DFT results

monoclinic Sn₃Ge₈C [Pm, No. 6], neutral C interstitial (Cᵢ), 24-atom cell by LDA → largest displacement magnitude among host-lattice atoms 1.288 Å
triclinic Sn₅Si₇ [P1, No. 1], neutral interstitial Cu (Cuᵢ), 24-atom cell by GGA-PBEsol → largest displacement magnitude among host-lattice atoms 0.946 Å
monoclinic HfTa₂Nb₃N₆ [Pm, No. 6], neutral interstitial C (Cᵢ), 24-atom cell by r²SCAN → largest displacement magnitude among host-lattice atoms 1.411 Å
trigonal Al₂NP [P3m1, No. 156], neutral Al vacancy (V_Al) (4-fold site), 36-atom cell by GGA-PBE → largest displacement magnitude among host-lattice atoms 0.464 Å
SrCaAsI [Pmm2], neutral Sr vacancy, 32-atom cell by r²SCAN → largest displacement magnitude among host-lattice atoms 2.002 Å
A15 Mo₃Al, neutral interstitial H (Hᵢ), 32-atom cell by GGA-PBE → largest displacement magnitude among host-lattice atoms 0.055 Å
trigonal InGa₃TeSe₃ [P3m1, No. 156], neutral Ga interstitial (Gaᵢ), under -2.4% of biaxial strain in the (0001) plane (on the ordered crystal's own axes), 32-atom cell by PBE+D3(BJ) → largest displacement magnitude among host-lattice atoms 0.290 Å
willemite-II Si3N4 [I-43d], neutral Li interstitial, 28-atom cell by GGA-PBE → largest displacement magnitude among host-lattice atoms 0.211 Å
rock-salt RbCl [Fm-3m], neutral Cl interstitial, 32-atom cell by GGA-PBEsol → largest displacement magnitude among host-lattice atoms 0.291 Å
AlN [F-43m], neutral H interstitial, 32-atom cell by GGA-PBEsol → largest displacement magnitude among host-lattice atoms 0.145 Å
trigonal Ge₃Si₃C₂ [P3m1, No. 156], neutral Si vacancy (V_Si) (site 1 of 3), 32-atom cell by r²SCAN → largest displacement magnitude among host-lattice atoms 0.236 Å
α-Zr [P6₃/mmc, No. 194], neutral interstitial C (Cᵢ), 36-atom cell by GGA-PBEsol → largest displacement magnitude among host-lattice atoms 0.029 Å
hexagonal Be₅Sc [P6/mmm, No. 191], neutral interstitial N (Nᵢ), 36-atom cell by r²SCAN → largest displacement magnitude among host-lattice atoms 0.187 Å
trigonal Ge₇Si [P3m1, No. 156], neutral interstitial F (Fᵢ), 32-atom cell by GGA-PBE → largest displacement magnitude among host-lattice atoms 0.023 Å
rhombohedral Ba₃SrSi₈ [R32, No. 155], neutral Ba interstitial (Baᵢ), 24-atom cell by GGA-PBEsol → largest displacement magnitude among host-lattice atoms 1.455 Å
K5Te3 [I4/m], neutral Li interstitial, 32-atom cell by GGA-PBE → largest displacement magnitude among host-lattice atoms 0.546 Å
CaCl2-type SiO₂ [Pnnm, No. 58], neutral interstitial H (Hᵢ), under +0.8% of biaxial strain in the (100) plane, 24-atom cell by GGA-PBEsol → largest displacement magnitude among host-lattice atoms 0.200 Å
trigonal Ga₅AlP₃Sb₃ [P3m1, No. 156], neutral P interstitial (Pᵢ), 36-atom cell by GGA-PBE → largest displacement magnitude among host-lattice atoms 1.210 Å
TiWAl6 [C2/m], neutral N interstitial, 24-atom cell by GGA-PBE → largest displacement magnitude among host-lattice atoms 0.092 Å
monoclinic Sb₂BiBrI₂ [P2₁, No. 4], neutral I interstitial (Iᵢ), 36-atom cell by PBE+D3(BJ) → largest displacement magnitude among host-lattice atoms 2.447 Å
triclinic Ge₃Si₇ [P1, No. 1], neutral interstitial H (Hᵢ), 30-atom cell by GGA-PBE → largest displacement magnitude among host-lattice atoms 0.521 Å
trigonal Cd₃S₂Se [P3m1, No. 156], neutral Cd interstitial (Cdᵢ), 24-atom cell by GGA-PBE → largest displacement magnitude among host-lattice atoms 0.311 Å
tetragonal Ge₅SiN₈ [I4̄, No. 82], neutral interstitial Cu (Cuᵢ), 28-atom cell by GGA-PBE → largest displacement magnitude among host-lattice atoms 0.511 Å
tetragonal PaBr₄ [I4₁/amd, No. 141], neutral Pa interstitial (Paᵢ), 30-atom cell by GGA-PBEsol → largest displacement magnitude among host-lattice atoms 0.618 Å
orthorhombic Co₂PtNi [Pmmm, No. 47], neutral interstitial H (Hᵢ), 32-atom cell by GGA-PBEsol → largest displacement magnitude among host-lattice atoms 0.056 Å
orthorhombic LiZnSb [Cmc2₁, No. 36], neutral Zn interstitial (Znᵢ), 24-atom cell by LDA → largest displacement magnitude among host-lattice atoms 2.161 Å
Sc2TaNbO8 [P2], neutral Cu interstitial, 24-atom cell by GGA-PBE → largest displacement magnitude among host-lattice atoms 0.183 Å
cubic MgCu₂ [Fd3̄m, No. 227], neutral interstitial O (Oᵢ), 24-atom cell by GGA-PBE → largest displacement magnitude among host-lattice atoms 0.206 Å
cubic WAl₁₂ [Im3̄, No. 204], neutral interstitial B (Bᵢ), 26-atom cell by GGA-PBE → largest displacement magnitude among host-lattice atoms 0.210 Å
tetragonal Rb₂CdCl₄ [I4/mmm, No. 139], neutral Cd interstitial (Cdᵢ), 35-atom cell by GGA-PBEsol → largest displacement magnitude among host-lattice atoms 0.562 Å
B20 CoSi, neutral interstitial B (Bᵢ), 32-atom cell by GGA-PBEsol → largest displacement magnitude among host-lattice atoms 0.301 Å
rhombohedral Hf₂Zr₂C₃N [R3̄m, No. 166], neutral N interstitial (Nᵢ), 32-atom cell by GGA-PBEsol → largest displacement magnitude among host-lattice atoms 0.169 Å